r²SCAN gives B2 Ca1 La1 Ni8 (P6/mmm) a mean Bader basin volume (Ca) of 11.5 Å³, a mean Bader basin volume (La) of 19.7 Å³, a mean Bader basin volume (Ni) of 12.8 Å³ and a mean Bader basin volume (B) of 7.9 Å³.